DFT results

According to vdW-DF2, Ta substituting for Zn in wurtzite ZnSe (space group P63mc) (6.25% Ta) (remark: doubtful: the moment doesn't fit the electron count, so bands are partly filled on this k-mesh) has a total spin magnetic moment of the cell of 2.037 Bohr magnetons and a largest single-site spin moment (m_max) of 1.156 Bohr magnetons.
According to r²SCAN+rVV10, a scandium dopant on a tantalum site (next to 12 Co and 4 Ta) in Co8Ta3Ti (space group P-4m2) (1 in 6) has a substitutional energy of -0.24 eV.
According to r²SCAN+SOC, the (110) N5Nb4 surface (space group I4/m) (4.8 Å film) (remark: doubtful: it includes the strain energy of another functional's geometry) has a specific surface energy of 2.32 J/m2.
According to r²SCAN+rVV10, a magnesium dopant on an indium site in Al3As3InP (space group Pmm2) (1 in 4) has a substitutional energy of 0.20 eV.